crystal & system & theory & remark & result \\
\hline
amorphous InGaZnO_x (In/Ga/Zn molar ratio 4/1/1) & Ga atom (neighbours O at 1.90, 1.96, 1.98, 2.05, 2.09 and 2.11 Å; nearest metal In at 3.01 Å), defect-free, quenched sample 3 & r2SCAN ΔSCF & not checked against measurements; a learned potential made the glass & Ga 2p core-level shift (CLS) from the mean Ga binding energy in the pristine film -0.10 eV \\
gaseous RuH2(PF3)4 & - & PBE0-D3(BJ) & - & dipole moment μ 0.02 D; E$_{HOMO}$ -8.70 eV; calculated HOMO-LUMO gap 7.97 eV; E$_{ZPE}$ 154.5 kJ mol⁻¹; standard molar entropy at 298 K 637 J/(mol K) \\
gaseous CuS⁺ & triplet, cation of: copper monosulfide & r2SCAN-D4//ωB97X-D3(BJ) & the singlet is spin-contaminated, so the true gap is probably about twice this & singlet–triplet electronic energy gap (E$_{S}$ − E$_{T}$) 0.30 eV \\
an isolated pair of neutral P and Ni atoms & lowest electronic state found, relative to the separate atoms & scalar-relativistic MP2 & not checked against measurements; far from CCSD(T), as second order isn't enough & interatomic potential energy U(r) at r = 1.3 Å 9.272 eV; interatomic potential energy U(r) at r = 1.4 Å 3.531 eV; interatomic potential energy U(r) at r = 1.6 Å -2.550 eV; interatomic potential energy U(r) at r = 1.8 Å -4.722 eV \\